Simulation summary

Pd atom at the [11̄00]-axis symmetric tilt grain boundary on the (112̄2) plane of hcp Ru, area per solute atom of 0.95 nm² / DFT-r2SCAN (remark: this method missed its lab check) / segregation energy from a substitutional site in bulk Ru (negative if bound) (most stable site) -0.25 eV